DFT results

Calculations on Janus PtSSe with optB88-vdW (remark: doubtful: it includes the strain energy of another functional's geometry) yield a formation energy of -0.41 eV/atom.
With r2SCAN, we obtain for Pb4S3Se [Pmmm] a formation energy of -0.67 eV/atom.
With WC, we obtain for CdI2-type PtO2 (remark: doubtful: it includes the strain energy of another functional's geometry) a formation energy of -0.55 eV/atom. When PtO2 (phase not stated) is measured, the formation enthalpy is -134 kJ/mol (298 K).
With PET-OMAD-S (machine-learned potential), we obtain for Mo2WTaP4 [Pmm2] a formation energy of -0.76 eV/atom.